DFT results

| Formula | Case | Theory | Result |
|---|---|---|---|
| Mo(CO)6 on O-precovered Mo(110) (4.6 O/nm²) | 1.75 nm² cell | rev-vdW-DF2 | shortest bond between an Mo atom of the adsorbate and an Mo atom of the surface 2.86 Å; closest C(ads)–Mo(surf) contact 2.13 Å; closest O(ads)–Mo(surf) contact 2.09 Å; max. Mo-C bond length (adsorbate) 2.16 Å; max. C-O bond length (adsorbate) 1.36 Å |
| Mo((CH3)3CNH2)N adsorbed on Mo/N-terminated β-Mo2N(001) | - | rev-vdW-DF2 | shortest bond between an Mo atom of the adsorbate and an Mo atom of the surface 2.43 Å; closest Mo(ads)–N(surf) contact 2.62 Å; closest N(ads)–Mo(surf) contact 2.10 Å; C–C bond length in the adsorbate 1.53 Å; max. Mo-N bond length (adsorbate) 2.23 Å; d_C–N of the adsorbed species 1.51 Å |